Calculated properties

* amorphous HfO2 surface with an OH density of 6.7 nm⁻², reaction HfCl4 → HfCl3* + Cl* at a full inhibitor layer of benzoic acid (bound by PhCOOH + OH* → C7H5O2* + H2O; 5.0 per nm²), slab cell with a surface area of 1.19 nm²: rev-vdW-DF2//r2SCAN+rVV10 (remark: not checked against measurements; a higher saddle may lie on the way; one patch of a glass that a learned potential made) ΔETS (vs. separated reactants) 2.53 eV, activation barrier from the adsorbed state 2.91 eV, inhibitor-induced shift in transition-state energy (inhibited minus uninhibited surface, each at its best site) 4.29 eV
* amorphous SiO2 with 4.1 OH per nm², bis(cyclopentadienyl)nickel adsorbed on a full inhibitor layer of (dimethylamino)trimethylsilane (bound by SiMe3(NMe2) + H* → SiC3H9* + C2H7N; 2.8 per nm²), less one molecule per cell,, 1.45 nm² cell, gas at 10 Pa: transition-state theory on rev-vdW-DF2//r2SCAN+rVV10 (remark: not checked against measurements; one patch of a glass that a learned potential made; the slab has a lower form; with estimated vibrations) log₁₀ of the equilibrium fractional surface coverage of the undissociated molecule at 250 °C, reactions excluded -7.0
* clean (100) surface of TiN, reaction [CHO2]* + Mo(CO)6 → [CHO2]Mo(CO)5* + CO at a full inhibitor layer of HCOOH (bound by HCOOH → CHO2* + ½ H2; 5.6 per nm²), slab cell with a surface area of 1.78 nm²: r2SCAN+rVV10 (remark: not checked against measurements; from a constrained structure, not a true saddle; its electronic state is in doubt) activation barrier from the adsorbed state 1.81 eV
* bare W(110), reaction Mo(cht)(CO)3 → Mo(cht)(CO)2* + CO* (Mo(cht)(CO)3 = tricarbonyl(cycloheptatriene)molybdenum) at a full inhibitor layer of butylphosphonic acid (bound by BuPO3H2 → PC4H10O3* + ½ H2; 5.4 per nm²), 1.48 nm² cell, gas at 10 Pa: transition-state theory on rev-vdW-DF2//r2SCAN+rVV10 (remark: not checked against measurements; a structure isn't fully relaxed; from a constrained structure, not a true saddle; with estimated vibrations) log10 of the forward rate constant from the adsorbed state (s⁻¹) at 250 °C -74.5
* clean Ru(0001), reaction Ru(EtCp)2 → C14H17Ru* + H* (by C-H scission; Ru(EtCp)2 = bis(ethylcyclopentadienyl)ruthenium) at a full inhibitor layer of butylsilane (bound by SiH3(nBu) → SiC4H10* + H2; 6.3 per nm²), less one molecule per cell,, slab cell with a surface area of 1.57 nm²: rev-vdW-DF2//r2SCAN+rVV10 (remark: not checked against measurements; from a constrained structure, not a true saddle; the reference layer relaxed to a lower form) ΔETS (vs. separated reactants) 4.47 eV, activation barrier from the adsorbed state 5.07 eV, inhibitor-induced shift in transition-state energy (inhibited minus uninhibited surface, each at its best site) 6.31 eV
* clean Cu(111), reaction Co(CO)3(NO) → Co(CO)2(NO)* + CO* at a full inhibitor layer of aniline (bound by aniline → C6H6N* + ½ H2; 5.4 per nm²), less one molecule per cell,, 1.48 nm² supercell, gas pressure 10 Pa: transition-state theory on optB88-vdW//r2SCAN+rVV10 (remark: not checked against measurements; the product can fall back, so it assumes a further step that takes 1 s; the top may be a constrained point on the way into the layer; with estimated vibrations) log10(net TOF / s⁻¹) at 150 °C, without competing reactions -28.3, log10(net TOF / s⁻¹) at 250 °C, without competing reactions -25.4, log10(net TOF / s⁻¹) at 350 °C, without competing reactions -23.4